Simulation summary

Zn2HfO4 [Cmmm]
functional: LDA
average high-frequency dielectric constant: 4.593
zero-frequency electronic refractive index (directional average): 2.143

PbCd3SeS3 [Cm]
functional: r2SCAN
average high-frequency dielectric constant: 6.095
zero-frequency electronic refractive index (directional average): 2.469

Sb2O2S [Pnnm]
functional: r2SCAN+D3(BJ)-ATM
average high-frequency dielectric constant: 10.05
zero-frequency electronic refractive index (directional average): 3.170

In3GaSe2S2 [Cm]
functional: HLE16
average high-frequency dielectric constant: 7.343
zero-frequency electronic refractive index (directional average): 2.710

Ba2Bi2O5 [P2_1/c]
functional: PBEsol
average high-frequency dielectric constant: 5.352
zero-frequency electronic refractive index (directional average): 2.313

Ta2O5 [Pmmn]
functional: r2SCAN
average high-frequency dielectric constant: 4.713
zero-frequency electronic refractive index (directional average): 2.171
experimental value: Ta2O5 (phase not stated): electronic permittivity = 4.84 (from refractive index squared), refractive index = 2.28 (at 400 nm)

SrInAlTeSe3 [Aem2]
functional: PBEsol
average high-frequency dielectric constant: 7.224
zero-frequency electronic refractive index (directional average): 2.688

FrScTe2 [P6_3/mmc]
functional: SG4
remark: doubtful
average high-frequency dielectric constant: 8.999
zero-frequency electronic refractive index (directional average): 3.000